r2SCAN meta-GGA gives Al substituting for Sc at the Al$_{3}$Sc(111)/N-terminated TiN(111) coincidence interface (most stable site, one antisite atom per 0.87 nm², matched at 1:4 surface cells, rotated by 0°, TiN strained by -3.4% and -3.4%) (remark: an idealized interface, with no sites tried inside the TiN) an Al antisite to nearest N separation of 1.96 angstrom, a Bader charge of the Al antisite of 1.77 e, a local magnetic moment (Hirshfeld) on the Al antisite atom of 0.00 μB and a Voronoi atomic volume of the antisite Al atom of 12.1 Å3.